First-principles data

CaWO4 [I41/a] / r2SCAN / hole Fröhlich polaron binding energy 292 meV / Fröhlich polaron binding energy E$_{p}$ (electron) 322 meV
orthorhombic perovskite yttrium scandate / r2SCAN / hole Fröhlich polaron binding energy 231 meV / Fröhlich polaron binding energy E$_{p}$ (electron) 344 meV